Computed values

yttrium iron boride (YFeB2) (Pnma), (1 1 2) surface plane
functional: r2SCAN
E_surf: 1.9 J/m²

Hf2Nb4Ge6Sb5Te (P4mm), (001) surface
functional: r2SCAN
E_surf: 0.3 J/m²

Rb2AgVTe4 (Fddd), (013) surface
functional: r2SCAN+rVV10
remark: perhaps lowered by a distortion
E_surf: 0.2 J/m²

sodium calcium tungsten nitride (Na4CaWN4) (Cm), (0 1 0) surface plane
functional: r2SCAN
E_surf: 0.6 J/m²

CaRhOHTe2(0001) (P3m1)
functional: r2SCAN+rVV10
E_surf: 0.7 J/m²

PbBi2O4 (C2/m), (130) surface
functional: r2SCAN+rVV10
E_surf: 0.3 J/m²

Pa-V compound PaV26 (Im-3m), (1 1 0) surface plane
functional: r2SCAN
E_surf: 2.4 J/m²

TcSn16Zr7O47F(0 2 1) (Cm)
functional: r2SCAN
remark: may be polar
E_surf: 1.2 J/m²

cesium yttrium telluride (CsY3Te4) (R3m), (0001) surface plane, different surface termination
functional: r2SCAN+rVV10
E_surf: 0.6 J/m²

Cs2Cd3Te4 (Ibam), (123) surface
functional: r2SCAN+rVV10
E_surf: 0.3 J/m²

Zr-Pt-Al compound ZrPt5Al (P4/mmm), (1 1 3) surface plane
functional: PBEsol
E_surf: 2.2 J/m²

lithium copper magnesium selenide (LiCuMgSe2) (P3m1), (01-11) surface plane
functional: r2SCAN
E_surf: 0.3 J/m²

TlSbF6 (R-3), (41-50) surface
functional: r2SCAN+rVV10
E_surf: 0.2 J/m²

Nb-Fe-Sn compound NbFeSn (F-43m), (1 1 1) surface plane
functional: r2SCAN
E_surf: 1.9 J/m²

Cr2AlC MAX phase (P63/mmc), (10-10) surface, no spin
functional: PBEsol
E_surf: 2.3 J/m²

Gd3CuO6 (P-1), (110) surface
functional: r2SCAN
E_surf: 1.1 J/m²

Hf3Sc2B2C4(01-18) (R-3m)
functional: r2SCAN
E_surf: 2.0 J/m²

Sc5Hf2Ta3Os10 (I4/mmm), (107) surface
functional: PBEsol
E_surf: 3.1 J/m²

Zr8Ru2N5 (P4/mmm), (111) surface
functional: r2SCAN
E_surf: 1.9 J/m²

kotoite-type cadmium orthoborate(0 1 2)
functional: r2SCAN
E_surf: 0.9 J/m²

Ac3SnC (Pm-3m), (310) surface
functional: r2SCAN+rVV10
E_surf: 0.9 J/m²

ZnCd8Ag15Ge7BSe32(0 1 -1) (P1)
functional: r2SCAN
E_surf: 0.3 J/m²

bismuth gold tantalum oxide (Bi12AuTa3O28) (P1), (1 1 0) surface plane
functional: r2SCAN
remark: may be polar
E_surf: 0.6 J/m²

TaIr2HfSr4O12(1 1 0) (P-1)
functional: r2SCAN
E_surf: 1.4 J/m²